1. breaking of the Si-N bond by OH⁻(aq) in SiN_x modeled as the cluster SiF3-N(SiH3)2, plus 3 explicit H2O, etchant conc. 1 M, proceeding associatively: LC-ωPBE-D3(BJ)/SMD//B3LYP-D4 (remark: this method missed its lab check; the change with temperature is unreliable; ωB97M-V's Si-N barriers are far below those from measured etch rates) common logarithm of the transition-state theory (TST) rate per bond per second in 1 molar etchant at 80 °C 0.9
2. wet-etch step in which aqueous HF2⁻ breaks the Si-O bond of the SiO2 cluster model Si(OH)3-OSi(OH)3, plus 4 explicit H2O, etchant conc. 1 M, proceeding associatively: ωB97M-V/C-PCM//B3LYP-D4 (remark: this method missed its lab check; the change with temperature is unreliable) common logarithm of the transition-state theory (TST) rate per bond per second in 1 molar etchant at 80 °C 6.2
3. aqueous cleavage of the Zn-O bond of Zn(OH)(H2O)2-OIn(OH)2(H2O) (a cluster model of an oxide of In, Ga, Zn or Sn, such as IGZO or ITO) by H2O2 (keeping its O-O bond), with 3 extra explicit water molecules and 1 M etchant, route where the new group first attaches to the metal: LC-ωPBE-D3(BJ)/SMD//B3LYP-D4 (remark: this method missed its lab check; the change with temperature is unreliable; the metal has fewer neighbors than in many solids, so may react far more easily than its film; the metal may hold too few waters; ωB97M-V's barriers on metals are below measured ones; forms with a further bridge, which can be much lower, were left out) common logarithm of the transition-state theory (TST) rate per bond per second in 1 molar etchant at 80 °C 6.3
4. aqueous cleavage of the Si-O bond of Si(OH)3-OAl(OH)3⁻ (a cluster model of a silicate of Al) by HF with H3O⁺, 3 additional explicit water molecules, 1 M preassociated etchant, associative pathway: ωB97M-V/C-PCM//B3LYP-D4 (remark: this method missed its lab check; the change with temperature is unreliable; the metal has fewer neighbors than in many solids, so may react far more easily than its film; the metal may hold too few waters; forms with a further bridge, which can be much lower, were left out) log10 of the per-bond transition state theory rate in s⁻¹ at 80 °C with 1 M preformed etchant complex 3.5
5. HF-induced Si–Si bond scission in the silicon model cluster SiH2F–SiH3 in the aqueous phase, plus 3 explicit H2O, etchant conc. 1 M, proceeding associatively: r2SCAN-D4/SMD//B3LYP-D4 (remark: this method missed its lab check; the change with temperature is unreliable) common logarithm of the transition-state theory (TST) rate per bond per second in 1 molar etchant at 80 °C 0.0
6. Si–Si bond cleavage by water in the Si cluster model Si(OH)3-SiH3 in the aqueous phase, neat H₂O, associative path, 2 added explicit H₂O: r2SCAN-D4/SMD//B3LYP-D4 (remark: this method missed its lab check; the change with temperature is unreliable) log10 of the Eyring rate constant per bond (s⁻¹) in pure water at 80 °C -1.3, log10 of the Eyring rate constant per bond (s⁻¹) in pure water at 160 °C -0.1
7. the aqueous cleavage of the Si-O bond of Si(OH)F2-OSiH3 (a cluster model of SiO2) by H2F3⁻, 3 further explicit waters, etchant at 1 mol/L, associative path: LC-ωPBE-D3(BJ)/SMD//B3LYP-D4 (remark: this method missed its lab check; the change with temperature is unreliable) common logarithm of the transition-state theory (TST) rate per bond per second in 1 molar etchant at 80 °C 6.5
8. aqueous oxidation of the Si-Si bond of SiH2(OH)-Si(SiH3)2GeH3 (a cluster model of SiGe) by HO2⁻, reactants plus 3 explicit H2O, etchant conc. 1 M, multistep oxidative route: PBE0-D3(BJ)/SMD//B3LYP-D4 (remark: this method missed its lab check; the change with temperature is unreliable) common logarithm of the transition-state theory (TST) rate per bond per second in 1 molar etchant at 80 °C 7.7
9. breaking of the Si-N bond by HF2⁻(aq) in SiN_x modeled as the cluster Si(NH2)(OH)2-N(SiH3)2, plus 3 explicit H2O, etchant conc. 1 M, proceeding associatively: r2SCAN-D4/SMD//B3LYP-D4 (remark: this method missed its lab check; the change with temperature is unreliable; probably overstates the barrier, as another protonated group would leave first; ωB97M-V's Si-N barriers are far below those from measured etch rates) common logarithm of the transition-state theory (TST) rate per bond per second in 1 molar etchant at 80 °C 4.8
10. Si(SiH3)F2-SiH3 + HO2⁻ (aqueous Si–Si cleavage, O–O bond retained, Si cluster model), plus 3 explicit H2O, etchant conc. 1 M, proceeding associatively: r2SCAN-D4/SMD//B3LYP-D4 (remark: this method missed its lab check; the change with temperature is unreliable; rough, as its top isn't a saddle) common logarithm of the transition-state theory (TST) rate per bond per second in 1 molar etchant at 80 °C 3.3
11. the aqueous cleavage of the Si-C bond of Si(OH)3-CH2SiH3 (a cluster model of SiC or SiCO) by HF2⁻, 1 further explicit water, etchant at 1 mol/L, associative path: LC-ωPBE-D3(BJ)/SMD//B3LYP-D4 (remark: this method missed its lab check; the change with temperature is unreliable; B3LYP-D4 and ωB97M-V disagree, so the saddle may be misplaced; with so few waters the separated reactants lie too high, so the etchant seems too reactive) common logarithm of the transition-state theory (TST) rate per bond per second in 1 molar etchant at 80 °C -11.0
12. H3PO4-assisted hydrolysis of the Si–O bond in Si(OH)3-OSn(OH)3 (tin silicate cluster model) in aqueous solution, plus 3 explicit H2O, etchant conc. 1 M, proceeding associatively: LC-ωPBE-D3(BJ)/SMD//B3LYP-D4 (remark: this method missed its lab check; the change with temperature is unreliable; the metal has fewer neighbors than in many solids, so may react far more easily than its film; the metal may hold too few waters; forms with a further bridge, which can be much lower, were left out) common logarithm of the transition-state theory (TST) rate per bond per second in 1 molar etchant at 80 °C 3.2, common logarithm of the transition-state theory (TST) rate per bond per second in 1 molar etchant at 160 °C 4.9